First-principles data

r²SCAN+rVV10 run on SnS2 (space group P21/c) finished: density = 3.41 g/cm³, energy above competing phases = 129 meV/atom, cohesive energy = 3.60 eV/atom; vs observed: SnS2 (P-3m1): cohesive energy 3.49 eV per atom (heats of formation); SnS2 (α): density 4.5 g/cm³
HSEsol run on AsGePZn (space group I2_12_12_1) (remark: without LO-TO splitting) finished: highest zone-center phonon frequency = 380 cm-1
Boltzmann equation in PET-OMat, on a structure that the potential relaxed and DFT didn't run on GdRbS2 (space group R-3m), temperature: 300 finished: share of the lattice thermal conductivity that is tunnelling between modes at 300 K by the Boltzmann equation in a learned potential = 2.37 %, share of the heat-carrying phonons' scattering that is by four-phonon collisions at 300 K by the Boltzmann equation in a learned potential = 12.6 %, free path beyond which half of the heat is carried at 300 K by the Boltzmann equation in a learned potential = 21.2 nm, lattice thermal conductivity along a at 300 K by the Boltzmann equation in a learned potential = 3.69 W/(m K), lattice thermal conductivity along b at 300 K by the Boltzmann equation in a learned potential = 3.69 W/(m K), lattice thermal conductivity along c at 300 K by the Boltzmann equation in a learned potential = 1.96 W/(m K)
r²SCAN+rVV10 run on Bi2MgSn (space group I-42d) finished: formation energy = 0.0 eV/atom
Boltzmann equation in r²SCAN run on CdLiRbSe2 (space group I-4m2) finished: ratio of the best direction's lattice thermal conductivity to the worst's at 300 K by the Boltzmann equation in r2SCAN = 2.04, lattice thermal conductivity in its worst direction at 300 K by the Boltzmann equation in r2SCAN = 0.67 W/(m K), mean width of the phonons, as a share of their frequency, in r2SCAN at 300 K = 5.3 %, mean lattice thermal conductivity at 300 K by the Boltzmann equation in r2SCAN = 1.13 W/(m K)
r²SCAN+rVV10 run on BiK3O3 (space group P2_13) finished: net magnetic moment = 0.0 μB/atom
DFT (r2SCAN) run on HfZrO4 (HZO) (space group P-4m2) finished: density = 8.25 g/cm³, energy above competing phases = 38 meV/atom, cohesive energy = 7.64 eV/atom
DFT (r2SCAN) run on SeV3 (space group I-42m) (remark: the magnetic order is undecided) finished: net magnetic moment = 0.1 μB/atom
HSE06+D3 run on Sb4Se3 (space group Pnma) finished: volume = 29 Å³/atom
Boltzmann transport at a constant relaxation time (r²SCAN's bands fitted to HSE06's, with spin-orbit coupling) run on Cu2BeSiTe4 (space group I-42m), temperature: 600, bands: hse06, doping: 19 finished: Seebeck coefficient with 10¹⁹ holes per cm³ at 600 K from the bands alone = 307 μV/K, conductivity mass with 10¹⁹ holes per cm³ at 600 K = 0.45 mₑ, complexity factor with 10¹⁹ holes per cm³ at 600 K = 1.3, peak power factor with holes at 600 K for 10 fs = 17.6 μW/(cm K²), peak power factor with holes at 600 K for 10 fs along the best axis = 18.3 μW/(cm K²), ratio of the best axis's peak power factor with holes at 600 K to the worst axis's at that doping = 1.1
DFT (r2SCAN) run on ε-tricobalt nitride finished: volume = 10 Å³/atom
DFT (r2SCAN) run on MgB12 (magnesium dodecaboride) (space group Fm-3m) finished: formation energy = 0.0 eV/atom; vs observed: MgB12 (phase not stated): formation enthalpy -221.8 kJ/mol (298 K)